Within LDA, MgGeN2 in I-42d is found to have an incompressibility of 165 GPa.

fluorite-type stannic oxide was studied in TPSS, where its energy relative to the rutile phase equals 208.0 meV/atom.

As measured, unstrained Li (Im-3m) has a resistivity of 8.55 μΩ cm (273 K, conductivity). Within PBEsol, bcc metallic lithium ((001) in-plane biaxial strain of -4.5%) is found to have a resistivity ρ at 300 K of 10.6 micro-ohm cm.

Within PBE, bct Sn in I4/mmm is found to have a basal-plane ρλ of 6.066 10⁻¹⁶ Ω m² and a (ρλ)_c of 6.775 10⁻¹⁶ Ω m².

Within revPBE, L12 scandium trialuminide is found to have a D(E) averaged from about 0.2 eV below to about 0.2 eV above E$_F$ of 0.312 states/eV per atom.

Within r2SCAN, rock-salt hafnium monocarbide in Fm$\bar{3}$m, #225 is found to have a mean atomic volume of 12.5 Å³/atom.

Within optB86b-vdW, rock-salt SrSe in Fm-3m (+1.5% uniaxial strain along [001], other dimensions held) (remark: doubtful) is found to have an electron effective mass m* of 0.39 m₀.

Within PBE, TaWGe$_4$ in P4/mmm, #123 is found to have a D(E) averaged from about 0.2 eV below to about 0.2 eV above E$_F$ of 0.286 states/eV per atom.